According to PBE, Hf5Nb2N7 [C2/m] has a N(E) within ~0.4 eV of E_F of 0.292 states/eV per atom.
According to PBE, ordered CoGe0.25Si0.75 [P21] (external pressure of 2.5 GPa) has a N(E) within ~0.4 eV of E_F of 0.387 states/eV per atom.
At the r²SCAN level, Al6Cu2NiRu3 [Cmmm] (-3.6% [010] uniaxial strain) shows a N(E) within ~0.4 eV of E_F of 0.283 states/eV per atom, an energy difference ΔE with respect to the unstrained lattice of 16.59 meV per atom and a uniaxial stress (tension positive) of -11.36 GPa.
According to PBE, C9Si3Sn4 [P3m1] (external pressure of 6 GPa) has a N(E) within ~0.4 eV of E_F of 0.170 states/eV per atom.
At the r²SCAN+rVV10 level, Mo2SSe7V2 [P3m1] (using the Nb2Mo2SSe7 cell parameters) shows a N(E) within ~0.4 eV of E_F of 0.168 states/eV per atom, a spin polarization around the Fermi energy of 16.35 % and a maximum local spin moment of 1.173 μ_B.
At the revTPSS level, Ni2RuSi8Ti [P2/m] (external pressure of 6 GPa) shows a N(E) within ~0.4 eV of E_F of 0.287 states/eV per atom.
At the WC level, TiTa2Co9 [P4/mmm] shows a N(E) within ~0.4 eV of E_F of 1.113 states/eV per atom.
According to rev-vdW-DF2, Al2B4N3As3 [P3m1] (on the lattice of Al2B4N3P3) (remark: doubtful) has a N(E) within ~0.4 eV of E_F of 0.300 states/eV per atom.
According to PBE, ZrNbMoN3 [P21/m] (+1% uniaxial strain along [001]) has a N(E) within ~0.4 eV of E_F of 0.216 states/eV per atom.
According to PBE, C2SiTa [Pm] has a N(E) within ~0.4 eV of E_F of 0.270 states/eV per atom.
According to MS2, In3Al3N4P2 [P3m1] (at 9 GPa) has a N(E) within ~0.4 eV of E_F of 0.075 states/eV per atom.
At the LDA level, ordered ReS0.75Te1.25 [P3m1] shows a N(E) within ~0.4 eV of E_F of 0.682 states/eV per atom.
At the LDA level, K3O12W4 [Im-3m] (external pressure of 8 GPa) shows a N(E) within ~0.4 eV of E_F of 0.163 states/eV per atom.
Measurements on unstrained FeTe (P4/nmm) find an ordered moment of 2 μB (for Fe, approximate value, slight excess Fe, neutron diffraction). At the LDA level, iron(II) telluride (FeTe) [Cmme] (biaxial ε_∥ = -1.2%, (001) plane) shows a N(E) within ~0.4 eV of E_F of 0.837 states/eV per atom and a maximum local spin moment of 1.768 μ_B.
At the PBE level, HfWSi4 [P2/c] shows a N(E) within ~0.4 eV of E_F of 0.305 states/eV per atom.
At the PBEsol level, CoFeNi6 [Cmmm] shows a N(E) within ~0.4 eV of E_F of 1.153 states/eV per atom, a spin polarization around the Fermi energy of -67.08 % and a maximum local spin moment of 2.791 μ_B.